| compound | symmetry | method | result |
|---|---|---|---|
| vanadium trioxide | C2/c | r²SCAN+U | hole effective mass at 12° from the normal to the bc plane 2.4 m_e; effective hole mass parallel to b 11 m_e; mh at 12° to [001] 11 m_e |
| Fr3IBr2 | P-3m1 | r²SCAN+rVV10 | hole effective mass in the ab plane 6.8 m_e |
| Rb7H5Se | Cmcm | r²SCAN+rVV10 | hole mass along the a-axis 0.72 m_e |
| Ca3P4 | Fdd2 | r²SCAN | effective hole mass along the crystallographic c axis 1.3 m_e; effective hole mass parallel to b 2.4 m_e; hole mass along the a-axis 2.5 m_e |
| BaAlIrO6 | P312 | r²SCAN | hole effective mass in the ab plane 3.4 m_e; effective hole mass along the crystallographic c axis 5.7 m_e |
| C13H13ClCuN2O2 | P-1 | r²SCAN+rVV10 | mh at 3° to [100] 20 m_e |
| CdHfCl6 | P-31c | r²SCAN+rVV10 | hole effective mass in the ab plane 4.0 m_e; effective hole mass along the crystallographic c axis 4.0 m_e |
| Rb2NpI4Cl2 | C2/m | r²SCAN+rVV10 | effective mass of holes at an angle of 14° to [101] 0.93 m_e; effective hole mass parallel to b 2.4 m_e; effective mass of holes at an angle of 24° to [10−1] 2.7 m_e |
| RbCaBrCl2 | P4mm | r²SCAN+rVV10 | hole effective mass in the ab plane 3.7 m_e; effective hole mass along the crystallographic c axis 1.1 m_e |
| Zn2CoO4 | P4_122 | r²SCAN+U | hole effective mass in the ab plane 1.3 m_e |
| Rb2NaNpO4 | P2/m | r²SCAN | effective hole mass parallel to b 6.4 m_e |
| KNaCuBr3 | P2_1/m | r²SCAN+rVV10 | effective hole mass parallel to b 1.8 m_e |
| C11H9Cl2N3O | P-1 | r²SCAN+rVV10 | effective mass of holes at an angle of 10° to [110] 6.0 m_e; effective mass of holes at an angle of 24° to [1−10] 12 m_e; mh* (2° from c*) 19 m_e |
| CePuCl6 | P-6 | r²SCAN+U | effective hole mass along the crystallographic c axis 15 m_e |
| LaCeAg2O2Se2 | P4mm | r²SCAN | hole effective mass in the ab plane 46 m_e |
| Na6BeS4 | P6_3mc | r²SCAN | hole effective mass in the ab plane 4.2 m_e; effective hole mass along the crystallographic c axis 0.66 m_e |